one Al atom on free-standing graphene with a single C vacancy, at 6% biaxial tension
functional: HSE06+rVV10 on r2SCAN+rVV10 geometries
remark: the same calculation in r2SCAN+rVV10 missed its lab check
binding energy (at its deepest site, against the free atom, positive if bound): 8.40 eV
energy relative to an adatom on the pristine sheet (at its deepest site): -6.79 eV

P42/nmc-phase ZrO2 whose cation sites are 12.5% Sc and whose O sites are 3.12% vacant, the vacancies compensating the dopant, stress-free, one quasi-random Zr28Sc4O62 cell
functional: HSE06
remark: not checked against measurements
shortest edge of the pseudocubic cell: 5.077 Å
middle edge of the pseudocubic cell: 5.079 Å
longest edge of the pseudocubic cell: 5.154 Å

Ca3Al2Ge2 (calcium aluminum germanide) [No. 71], r2SCAN structure, axes a < b < c
functional: GGA-PBEsol
product ρλ of resistivity and mean free path (constant mean free path, along a): 22.8 ×10⁻¹⁶ Ω m²
product ρλ of resistivity and mean free path (constant mean free path, along b): 31.2 ×10⁻¹⁶ Ω m²
product ρλ of resistivity and mean free path (constant mean free path, along c): 258 ×10⁻¹⁶ Ω m²
product ρλ of resistivity and mean free path (constant mean free path, from the conductivity's mean over directions): 37.6 ×10⁻¹⁶ Ω m²

gas-phase reaction Pt(MeCp)(CH3)3 → Pt(CH3)2 + cyclo[C(CH3)CH(CH3)CHCHCH]
functional: r2SCAN-D4//PBE0-D3(BJ)
remark: the same calculation in ωB97M-V missed its lab check on main-group barriers
activation enthalpy at 298 K (one step): 191.0 kJ/mol

β-Si3N4(0001) with a mixed termination of 6.0 OH nm⁻² and 6.0 NH nm⁻², etch step (*N)2(*NH)Si(OH) + HF(g) → (*N)(*NH)SiF(OH) + *NH (HF breaking the Si-N back bond (to *N)), 1.50 nm² cell
functional: RPBE//r2SCAN+rVV10
remark: not checked against measurements; the surface is metastable, as it has a lower form
adsorption energy before reaction (negative if bound): -0.23 eV
reaction energy (from the separated reactants to the product): 0.69 eV
reaction energy (from the separated reactants to the product, at the best site found): 0.01 eV

the aqueous reaction H3PO4 + Si(OH)3(OAs(OH)2) → Si(OH)3(OP(O)(OH)2) + As(OH)3, undissociated molecules at 1 mol/L in pure water, no explicit solvent
functional: ωB97M-V/C-PCM//B3LYP-D4
remark: checked against only a few measurements
Gibbs energy of reaction at 25 °C: -1.0 kJ/mol

indium gallium zinc oxide [No. 160], sodium on the indium site, ordered model, charge -2, no free-carrier scattering, 1e20 defects/cm³
functional: HSE06 (partly with r2SCAN force constants) + T-matrix and Boltzmann transport
remark: the same calculation in r2SCAN missed its lab check on dopants that give free carriers; the defect's scattering is probably a little low; the change in the bonds probably reaches beyond the atoms calculated; the real, disordered material conducts heat much less well
mean phonon-defect scattering rate (0.5 THz): 0.037 ns⁻¹
mean phonon-defect scattering rate (1 THz): 0.51 ns⁻¹
mean phonon-defect scattering rate (1.5 THz): 2.2 ns⁻¹
mean phonon-defect scattering rate (2 THz): 5.5 ns⁻¹
mean phonon-defect scattering rate (3 THz): 51 ns⁻¹
mean phonon-defect scattering rate (4 THz): 57 ns⁻¹

Li-Ir-In compound LiIrIn2 [No. 225], r2SCAN structure
functional: r2SCAN + spin-orbit coupling + Boltzmann transport with a constant mean free path
remark: not checked against measurements
transverse orbital magnetoresistance Δρ/ρ (averaged over three axes, with field times mean free path at 100 T nm): 0.23 %
transverse orbital magnetoresistance Δρ/ρ (averaged over three axes, with field times mean free path at 1000 T nm): 13 %
longitudinal orbital magnetoresistance Δρ/ρ (averaged over three axes, with field times mean free path at 100 T nm): 0.19 %
longitudinal orbital magnetoresistance Δρ/ρ (averaged over three axes, with field times mean free path at 1000 T nm): 10 %

amorphous In-Zn oxide (In:Zn = 1:3), O atom (bonded to 3 Zn; 2.95 Å from the defect) at interstitial H (charge -1; as a hydroxyl; nearest metals Zn at 2.3 Å, Zn at 2.3 Å, Zn at 2.4 Å, Zn at 2.5 Å and Zn at 2.7 Å)
functional: HSE06 on r2SCAN geometries
remark: such values missed their lab check; a learned potential made the glass; it may ionize in a larger cell; metals trap two of the electrons, and in HSE06 such forms are almost never as stable as charge +1; includes a lasting rearrangement of the glass
quadrupole coupling C_Q of ¹⁷O: 3.55 MHz

gas-phase dissociation ZrMe⁺ → Zr⁺ + CH3
functional: ωB97M-V//ωB97X-D3(BJ)
remark: not checked against measurements; an atom's spin-orbit lowering may be too small
dissociation energy at 0 K: 2.96 eV

interstitial H in a stack of amorphous SiO2 between Ru(0001) electrodes with 1.1 more O per nm², 3.2 Å inside the electrode from interface 2, 10.5×10¹³ per cm²
functional: GGA-PBEsol
remark: one site in one model; only its sign was checked against measurements
shift of the electron barrier (positive if the effective work function rises): -0.01 eV

cluster of 5 Au atoms on Ir(111), lowest form found, unreacted with the surface
functional: RPBE
remark: the same calculation in r2SCAN+rVV10 missed its lab check; a larger cell may hold a lower, longer shape
energy to detach one atom as an isolated adatom: 0.13 eV

wurtzite CoO(0001) with 5.7 bridging OH per nm² (a model of cobalt's native oxide), reaction C6H6N* + H* → aniline at a full inhibitor layer of aniline (bound by aniline + OH* → C6H6N* + H2O; 3.6 per nm²), 1.40 nm² cell
functional: HSE06-D3(BJ)//r2SCAN+rVV10
remark: r2SCAN+rVV10 missed its lab check on layers' densities and losses; a lower path may exist
activation barrier: 0.90 eV

gas-phase ion-pair formation e⁻ + AsH(tBu) → As(tBu)⁺ (rearranged) + H⁻ + e⁻
functional: ωB97M-V//ωB97X-D3(BJ)
remark: not checked against measurements
thermochemical threshold energy at 0 K: 9.90 eV

Cu at the coincidence interface of Ru(0001) with Ti-terminated TiN(111), one solute atom per 1.01 nm², matched at 16:13 surface cells, rotated by 13.9°, TiN strained by 0.3% and 0.3%
functional: GGA-PBEsol
remark: not checked against measurements; an idealized interface, with no sites tried inside the TiN
segregation energy from a substitutional site in bulk Ru (negative if bound) (most stable site): -0.67 eV

the gas-phase dissociative ionization e⁻ + AlFCl → AlCl + F⁺ + 2 e⁻
functional: B2GP-PLYP-D3(BJ)//ωB97X-D3(BJ)
remark: not checked against measurements
thermochemical threshold energy at 0 K: 22.01 eV

a free-standing (111) film of 5 cation layers cut from non-polar orthorhombic (Pbcn) ZrO2, indexed on a 5.0 × 5.6 × 5.2 Å cell, bare
functional: r2SCAN+rVV10
remark: not checked against measurements; the Pbcn crystal isn't quite a minimum; it may have no barrier to the lower form; only metastable
spacing between cation layers 1 and 2 (counted from the surface, mean of both faces): 3.045 Å
spacing between cation layers 2 and 3 (counted from the surface, mean of both faces): 3.050 Å

Mo(CH3NCH2)(N(CH3)2)3 adsorbed on Mo(110) precovered with 24.0 B per nm², 1.75 nm² cell
functional: rev-vdW-DF2
remark: this method missed its lab check on clean surfaces; the search may have missed a lower arrangement of the layer
formation energy (against Mo(s), CH4(g), NH3(g) and H2(g)): 4.58 eV
change in adsorption energy from the clean surface (positive if weaker): -0.11 eV

m-hafnia, native hafnium interstitial, in its lowest form at each charge
functional: r²SCAN
remark: a doubtful state; not checked against measurements
relaxation volume (charge +4, Fermi level at the valence band top): 19.8 Å³
relaxation volume (charge +4, Fermi level at the conduction band bottom): 23.2 Å³
slope of the formation energy with tensile biaxial strain in the (001) plane (charge +4, Fermi level at the valence band top): -224 meV/%
slope of the formation energy with tensile strain under uniaxial stress along [100] (charge +4, Fermi level at the valence band top): -16 meV/%

amorphous InGaO_x (In/Ga = 1/1), Ga atom (bonded to 4 O at 1.82 to 1.92 Å), defect-free, quenched sample 2
functional: LAK on r2SCAN geometries
remark: such values missed their lab check; a learned potential made the glass
quadrupole coupling C_Q of ⁷¹Ga: 18.2 MHz

a-InGaZnO (In:Ga:Zn = 1:1:4), In atom (bonded to 6 O; 3.90 Å from the defect) at an O vacancy holding one H (charge +1; as H on metal; the missing O was bonded to 1 In and 2 Zn; nearest metals Zn at 1.8 Å, In at 2.0 Å, Zn at 3.0 Å, Zn at 3.1 Å and Ga at 3.1 Å)
functional: r²SCAN
remark: not checked against measurements; a learned potential made the glass; without the cell's charged background, about 0.2 eV higher per unit of positive charge; with the core hole its sign may differ
initial-state In 1s binding-energy shift (relative to its element's mean in the defect-free film): -0.23 eV
initial-state In 1s binding-energy shift (relative to the same atom without the defect): 0.07 eV

Sr-Pt-In compound SrPtIn4 [No. 63], r2SCAN structure, axes a < c < b
functional: HSE06
ballistic conductance per area (across the (111) plane): 0.466 ×10¹⁵ S/m²

the reaction CH* → C* + H* on Si-terminated ZrSi2(021) (axes c < a < b)
functional: harmonic transition-state theory on RPBE//rev-vdW-DF2
log10 of the forward rate constant in s⁻¹ (200 °C): -3.4
log10 of the forward rate constant in s⁻¹ (300 °C): -0.5
log10 of the forward rate constant in s⁻¹ (400 °C): 1.6
log10 of the backward rate constant in s⁻¹ (300 °C, per site at unit coverages): 0.5

wurtzite GaN with Zn on 25% of the cation sites and Ti on 25% of the cation sites, stress-free, one quasi-random Ga24Zn12Ti12N48 cell, uniform polarization reversal through the layered hexagonal structure
functional: GGA-PBEsol
remark: the same calculation in r2SCAN+rVV10 missed its lab check; real films switch at far lower fields
intrinsic coercive field from the path's steepest slope (forward): 21.0 MV/cm
intrinsic coercive field from the path's steepest slope (backward): 19.4 MV/cm

F-43m phase of SiGe with P-for-Ge substitution at 6.25% of the Ge positions (doping level 1.5×10²¹ cm⁻³), ordered alloy, periodic array of neutral dopants, at the undoped r2SCAN lattice, no spin-orbit coupling
functional: LAK on r2SCAN geometries
remark: not checked against measurements
Fermi level above the conduction band edge (undoped host with as many electrons in rigid bands): 0.348 eV
density of states at the Fermi level (undoped host with as many electrons in rigid bands): 7e+21 per eV per cm³

amorphous Na2Si2O5, reaction Na-O + H2O → Na-OH + H-O of one molecule with one Na-O bond, at one 2.33 Å bond picked as typical, with the attacked Na bonded to 5 O, and the leaving O to 1 Si and 3 Na at angles of 94°, 101° and 113° to the bond
functional: r2SCAN on r2SCAN+rVV10 geometries
remark: not checked against measurements; a learned potential made the glass; other bonds change too; the search is unsure in glasses with a metal
energy of the molecule beside the bond before it reacts (relative to the free gas and the empty glass): -0.71 eV

oxygen vacancy near the interface between Al2O3 and As-terminated GaAs(001), 1.8 Å into the amorphous Al2O3 from interface 1, the upper As-terminated (001) face of GaAs against Al2O3, total charge +1, reaction: H in the O vacancy → the vacancy + H on a nearby anion
functional: HSE06 + transition-state theory with a kT/h prefactor
remark: one path at one site in one model; not checked against measurements
log10 of the zero-point-corrected forward rate per second (at 125 °C): -11.2
log10 of the zero-point-corrected forward rate per second (at 400 °C): -1.1
log10 of the zero-point-corrected reverse rate per second (at 125 °C): 2.6
log10 of the zero-point-corrected reverse rate per second (at 400 °C): 7.1

wurtzite gallium nitride, tungsten interstitial, net spin 0 μB at charge +4 and 1 μB at charge +3, in a metastable form at charge +4
functional: DD-r2SCAN
mass-weighted displacement ΔQ between the charge states (+4/+3): 2.83 amu^½ Å
largest displacement of an atom between the charge states (+4/+3): 0.26 Å

an N vacancy near the interface of Al2O3 on Al0.25Ga0.75N(0001), 1.5 Å into the Al0.25Ga0.75N from interface 1, the Ga face, (0001), of Al0.25Ga0.75N against Al2O3, at a site bonded to 1 Al + 3 Ga
functional: HSE06
remark: one site in one model
net spin moment (charge state 0): 1 μB
shortest distance across the vacancy, Ga-Ga (charge state 0): 2.81 Å
largest Hirshfeld spin of one atom, on Ga (charge state 0): 0.29 μB

gas-phase dissociative electron attachment e⁻ + 4-FC6H4NH2 → C6H4F⁻ (SMILES Fc1cc[c]cc1) + NH2, parent molecule: 4-fluoroaniline
functional: PBE0-D3(BJ)//ωB97X-D3(BJ)
remark: not checked against measurements
thermochemical threshold energy at 0 K: 3.26 eV

gaseous FeH, name: iron monohydride
functional: ωB97M-V//ωB97X-D3(BJ)
ground-state spin multiplicity: 4

the reaction WCl5* + AlH2* → WCl4* + AlH2Cl* on W(110)
functional: harmonic transition-state theory on rev-vdW-DF2
remark: this method missed its lab check on barriers; the barrier may be far too high, as the path may not begin at the reactant's lowest pose; only an estimate, as no saddle converged
log10 of the forward rate constant in s⁻¹ (200 °C, per site at unit coverages): 5.9
log10 of the forward rate constant in s⁻¹ (300 °C, per site at unit coverages): 7.2
log10 of the forward rate constant in s⁻¹ (400 °C, per site at unit coverages): 8.0
log10 of the backward rate constant in s⁻¹ (300 °C, per site at unit coverages): -0.6